Q: What does transition-state theory on HSE06-D3(BJ)//r²SCAN+rVV10 (no better than guessing on published processes) give for the initial uptake of HfCl4 after the inhibitor acetic acid (100 Pa; a full layer wherever it stays) on amorphous Si3N4 with 4.3 NH2 and 4.3 NH per nm² versus amorphous SiO2 with 4.1 OH per nm² (precursor at 10 Pa) (remark: r2SCAN+rVV10 missed its lab check on sticking probabilities; first steps on ideal surfaces, not a film's selectivity; one patch of a glass that a learned potential made; the limits are for a further step that takes 1 s or no time; the slab has a lower form; this approach missed its lab check on selectivity; uptake on Si3N4 may be too high; uptake on SiO2 may be too low)?
A: The lower limit of lg(r_Si₃N₄/r_SiO₂) at 150 °C is 0.0, the lower limit of lg(r_Si₃N₄/r_SiO₂) at 250 °C is -3.6, the upper limit of the base-10 logarithm of the uptake rate on Si₃N₄ relative to SiO₂ at 150 °C is 3.6 and the upper limit of the base-10 logarithm of the uptake rate on Si₃N₄ relative to SiO₂ at 250 °C is 3.8.